Calculated properties

Calculations on a Zn atom (bonded to 3 O and 1 H; to 4 O without the defect; 1.64 Å from the defect) at an O vacancy holding two H (charge 0; as two H on metals; the missing O was bonded to 4 Zn; nearest metals Zn at 1.6 Å, Zn at 2.1 Å, Zn at 2.1 Å, Zn at 2.7 Å and Zn at 3.5 Å) in amorphous Ga-Zn mixed oxide with a molar Ga-to-Zn ratio of 1:5 with LAK on r2SCAN geometries (remark: such values missed their lab check; a learned potential made the glass; includes a lasting rearrangement of the glass) yield a C_Q (e²qQ/h) of ⁶⁷Zn of 15.8 MHz.

Calculations on a Zn atom (bonded to 4 O at 1.94 to 2.14 Å) (the lower in coupling of 2 such) in amorphous Ga-Zn mixed oxide with a molar Ga-to-Zn ratio of 1:1 (defect-free, melt-quenched sample 4) with DFT-r2SCAN (remark: such values missed their lab check; a learned potential made the glass) yield a C_Q (e²qQ/h) of ⁶⁷Zn of 17.9 MHz and an asymmetry η<sub>Q</sub> of the quadrupole coupling tensor of 0.75.

Calculations on a Zn atom (bonded to 4 O at 1.94 to 2.07 Å) (the higher in coupling of 2 such) in amorphous In-Zn mixed oxide with a molar In-to-Zn ratio of 1:3 (defect-free, melt-quenched sample 5) with HSE06 on r2SCAN geometries (remark: such values missed their lab check; a learned potential made the glass) yield a C_Q (e²qQ/h) of ⁶⁷Zn of 29.1 MHz.

With HSE06 on r2SCAN geometries, we obtain for a Zn atom (bonded to 4 O at 1.93 to 2.03 Å) in amorphous In-Zn mixed oxide with a molar In-to-Zn ratio of 1:2 (defect-free, melt-quenched sample 7) (remark: such values missed their lab check; a learned potential made the glass; the sign means little, as η is near 1) a C_Q (e²qQ/h) of ⁶⁷Zn of 17.0 MHz.

With DFT-r2SCAN, we obtain for a Zn atom (bonded to 5 O; 3.13 Å from the defect) at interstitial H (charge -1; as H on metal; nearest metals In at 1.8 Å, Zn at 2.1 Å, Ga at 2.7 Å, Zn at 3.1 Å and Ga at 3.5 Å) in amorphous In-Ga-Zn oxide (In:Ga:Zn = 3:2:1) (remark: such values missed their lab check; a learned potential made the glass; usually not the lowest form at this charge) a C_Q (e²qQ/h) of ⁶⁷Zn of 16.2 MHz and an asymmetry η<sub>Q</sub> of the quadrupole coupling tensor of 0.79.

With HSE06 on r2SCAN geometries, we obtain for a Zn atom (bonded to 4 O at 1.96 to 2.03 Å) in amorphous mixed oxide of indium, gallium and zinc in the atomic proportions 2:3:1 (defect-free, melt-quenched sample 3) (remark: such values missed their lab check; a learned potential made the glass; the sign means little, as η is near 1) a C_Q (e²qQ/h) of ⁶⁷Zn of -12.1 MHz.

With DFT-r2SCAN, we obtain for a Zn atom (bonded to 4 O; 3.85 Å from the defect) at interstitial H (charge +1; as a hydroxyl; nearest metals Zn at 2.4 Å, Zn at 2.4 Å, Zn at 2.5 Å, In at 2.7 Å and Zn at 2.7 Å) in amorphous In-Zn mixed oxide with a molar In-to-Zn ratio of 1:5 (remark: such values missed their lab check; a learned potential made the glass) a C_Q (e²qQ/h) of ⁶⁷Zn of -9.3 MHz and an asymmetry η<sub>Q</sub> of the quadrupole coupling tensor of 0.84.

Calculations on a Zn atom (bonded to 4 O; 2.34 Å from the defect) at an O vacancy with one H 3.7 Å away (charge -1; as H on metal; the missing O was bonded to 1 In and 2 Zn; the metals nearest to the vacant site are Zn at 1.7 Å, In at 1.8 Å, Zn at 1.8 Å, Zn at 3.0 Å and In at 3.4 Å) in amorphous In-Zn mixed oxide with a molar In-to-Zn ratio of 2:1 with LAK on r2SCAN geometries (remark: such values missed their lab check; a learned potential made the glass; it may ionize in a larger cell; metals trap two of the electrons, and in HSE06 such forms are almost never as stable as charge +1) yield a C_Q (e²qQ/h) of ⁶⁷Zn of -29.0 MHz.

Calculations on a Zn atom (bonded to 4 O; 3.39 Å from the defect) at an O vacancy (charge +2; the missing O was bonded to 4 In; nearest metals In at 2.6 Å, In at 2.7 Å, In at 2.7 Å, In at 2.8 Å and Zn at 3.4 Å) in amorphous In-Zn mixed oxide with a molar In-to-Zn ratio of 1:1 with HSE06 on r2SCAN geometries (remark: such values missed their lab check; a learned potential made the glass; includes a lasting rearrangement of the glass) yield a C_Q (e²qQ/h) of ⁶⁷Zn of 18.9 MHz.

With LAK on r2SCAN geometries, we obtain for a Zn atom (bonded to 4 O; 3.77 Å from the defect) at an O vacancy holding two H (charge +2; as one H on metal and a hydroxyl; the missing O was bonded to 1 In and 2 Ga; nearest metals Ga at 1.9 Å, Ga at 2.2 Å, In at 2.8 Å, In at 3.4 Å and In at 3.5 Å) in amorphous mixed oxide of indium, gallium and zinc in the atomic proportions 3:1:1 (remark: such values missed their lab check; a learned potential made the glass) a C_Q (e²qQ/h) of ⁶⁷Zn of -20.3 MHz.

With LAK on r2SCAN geometries, we obtain for a Zn atom (bonded to 3 O and 2 H; to 4 O without the defect; 1.73 Å from the defect) at an O vacancy holding two H (charge 0; as two H on metals; the missing O was bonded to 2 Ga and 1 Zn; nearest metals Ga at 1.7 Å, Zn at 1.8 Å, Ga at 2.1 Å, Ga at 3.0 Å and Ga at 3.3 Å) in amorphous Ga-Zn mixed oxide with a molar Ga-to-Zn ratio of 2:1 (remark: such values missed their lab check; a learned potential made the glass) a C_Q (e²qQ/h) of ⁶⁷Zn of 20.2 MHz.

Calculations on a Zn atom (bonded to 5 O; to 4 O without the defect; 3.68 Å from the defect) at an O vacancy holding one H (charge -1; as H on metal; the missing O was bonded to 1 Ga and 2 Zn; nearest metals Ga at 1.8 Å, Zn at 1.9 Å, Zn at 2.5 Å, Ga at 2.9 Å and Zn at 3.4 Å) in amorphous mixed oxide of indium, gallium and zinc in the atomic proportions 1:3:6 with HSE06 on r2SCAN geometries (remark: such values missed their lab check; a learned potential made the glass; it may ionize in a larger cell; metals trap two of the electrons, and in HSE06 such forms are almost never as stable as charge +1) yield a C_Q (e²qQ/h) of ⁶⁷Zn of 12.4 MHz.

Calculations on a Zn atom (bonded to 4 O; 3.85 Å from the defect) at an O vacancy holding two H (charge 0; as two H on metals; the missing O was bonded to 3 In and 1 Zn; nearest metals In at 2.0 Å, Zn at 2.3 Å, In at 2.5 Å, In at 2.5 Å and Zn at 2.6 Å) in amorphous In-Ga-Zn oxide (In:Ga:Zn = 2:1:3) with LAK on r2SCAN geometries (remark: such values missed their lab check; a learned potential made the glass) yield a C_Q (e²qQ/h) of ⁶⁷Zn of -18.1 MHz.

Calculations on a Zn atom (neighbours O at 1.96, 1.96 and 2.15 Å; H at 1.73 Å; nearest metal Zn at 2.63 Å; 1.73 Å from the defect) at an O vacancy with one H 4.3 Å away (charge +1; as H on metal; the missing O was bonded to 2 In and 1 Ga; the metals nearest to the vacant site are Ga at 1.9 Å, In at 2.4 Å, In at 2.9 Å, Zn at 3.3 Å and Zn at 4.0 Å) in low-density amorphous InGaZnO<sub>4</sub> (4.75 g/cm³) with DFT-r2SCAN (remark: such values missed their lab check; a learned potential made the glass) yield a C_Q (e²qQ/h) of ⁶⁷Zn of 20.5 MHz and an asymmetry η<sub>Q</sub> of the quadrupole coupling tensor of 0.76.

Calculations on a Zn atom (bonded to 4 O at 1.86 to 2.01 Å) in amorphous mixed oxide of indium, gallium and zinc in the atomic proportions 1:1:2 (defect-free, melt-quenched sample 8) with DFT-r2SCAN (remark: such values missed their lab check; a learned potential made the glass) yield a C_Q (e²qQ/h) of ⁶⁷Zn of -17.8 MHz and an asymmetry η<sub>Q</sub> of the quadrupole coupling tensor of 0.70.

Calculations on a Zn atom (bonded to 4 O; 3.36 Å from the defect) at an O vacancy (charge 0; the missing O was bonded to 1 Ga and 2 Zn; nearest metals Zn at 1.3 Å, Ga at 1.6 Å, Zn at 1.7 Å, Zn at 3.4 Å and Ga at 3.5 Å) in amorphous Ga-Zn mixed oxide with a molar Ga-to-Zn ratio of 1:2 with HSE06 on r2SCAN geometries (remark: such values missed their lab check; a learned potential made the glass) yield a C_Q (e²qQ/h) of ⁶⁷Zn of 28.0 MHz.

With DFT-r2SCAN, we obtain for a Zn atom (bonded to 6 O; 3.24 Å from the defect) at an O vacancy holding one H (charge +1; as H on metal; the missing O was bonded to 1 In and 2 Ga; nearest metals Ga at 1.7 Å, Ga at 2.2 Å, In at 2.3 Å, In at 3.0 Å and Zn at 3.4 Å) in amorphous mixed oxide of indium, gallium and zinc in the atomic proportions 2:1:1 (remark: such values missed their lab check; a learned potential made the glass) a C_Q (e²qQ/h) of ⁶⁷Zn of 8.8 MHz and an asymmetry η<sub>Q</sub> of the quadrupole coupling tensor of 0.74.

With HSE06 on r2SCAN geometries, we obtain for a Zn atom (bonded to 5 O at 2.00 to 2.07 Å) in amorphous mixed oxide of indium, gallium and zinc in the atomic proportions 10:1:1 (defect-free, melt-quenched sample 5) (remark: such values missed their lab check; a learned potential made the glass) a C_Q (e²qQ/h) of ⁶⁷Zn of 14.2 MHz.

With LAK on r2SCAN geometries, we obtain for a Zn atom (bonded to 5 O; 3.57 Å from the defect) at an O vacancy holding two H (charge 0; as two H on metals; the missing O was bonded to 4 Zn; nearest metals Zn at 1.9 Å, Zn at 1.9 Å, Zn at 1.9 Å, Zn at 2.2 Å and Ga at 3.5 Å) in amorphous mixed oxide of indium, gallium and zinc in the atomic proportions 5:1:6 (remark: such values missed their lab check; a learned potential made the glass) a C_Q (e²qQ/h) of ⁶⁷Zn of -25.1 MHz.

With HSE06 on r2SCAN geometries, we obtain for a Zn atom (bonded to 4 O at 1.89 to 2.12 Å) in amorphous mixed oxide of indium, gallium and zinc in the atomic proportions 5:1:3 (defect-free, melt-quenched sample 5) (remark: such values missed their lab check; a learned potential made the glass; the sign means little, as η is near 1) a C_Q (e²qQ/h) of ⁶⁷Zn of -24.0 MHz.

Calculations on a Zn atom (neighbours O at 1.94, 2.01 and 2.03 Å; H at 1.62 Å; nearest metal Ga at 2.92 Å; 1.57 Å from the defect) at an O vacancy holding one H (charge +1; as H on metal; the missing O was bonded to 2 Ga and 1 Zn; nearest metals Zn at 1.6 Å, Ga at 1.7 Å, Ga at 3.1 Å, Ga at 3.1 Å and Ga at 3.3 Å) in amorphous mixed oxide of indium, gallium and zinc in the atomic proportions 1:4:1 with HSE06 on r2SCAN geometries (remark: such values missed their lab check; a learned potential made the glass) yield a C_Q (e²qQ/h) of ⁶⁷Zn of 20.3 MHz and an asymmetry η<sub>Q</sub> of the quadrupole coupling tensor of 0.41.

Calculations on a Zn atom (bonded to 4 O; 3.22 Å from the defect) at an O vacancy holding one H (charge -1; as H on metal; the missing O was bonded to 1 Ga and 2 Zn; nearest metals Ga at 1.6 Å, Zn at 1.7 Å, Zn at 2.3 Å, Zn at 3.1 Å and Zn at 3.2 Å) in amorphous mixed oxide of indium, gallium and zinc in the atomic proportions 1:1:4 with HSE06 on r2SCAN geometries (remark: such values missed their lab check; a learned potential made the glass; metals trap two of the electrons, and in HSE06 such forms are almost never as stable as charge +1; the sign means little, as η is near 1) yield a C_Q (e²qQ/h) of ⁶⁷Zn of 15.6 MHz.

Calculations on a Zn atom (bonded to 4 O; 2.80 Å from the defect) at interstitial H (charge -1; as H on metal; nearest metals In at 1.8 Å, In at 2.2 Å, Ga at 2.7 Å, Zn at 2.8 Å and Ga at 2.9 Å) in amorphous In-Ga-Zn oxide (In:Ga:Zn = 2:1:2) with LAK on r2SCAN geometries (remark: such values missed their lab check; a learned potential made the glass; usually not the lowest form at this charge) yield a C_Q (e²qQ/h) of ⁶⁷Zn of -17.7 MHz.